Q: What does PBEsol on HSE06 geometries give for the C_{Si}–Mg_{Si} complex in 4H-SiC (No. 186) (4H polytype, charge 0, spin 1, on the hexagonal site of Si and the quasi-cubic site of Si, about C1 symmetry, nucleus: C with 3 C at 1.42 to 1.56 Å, part of the defect, 2.72 Å from the atom with the most spin) (remark: the ground state is unsure)?
A: The ¹³C Fermi contact term a is 4.67 MHz, the anisotropic ¹³C HFC A_aniso (A∥ = A_iso + 2A_aniso) is -0.43 MHz and the net spin within the atom's Voronoi cell is 0.000 electrons.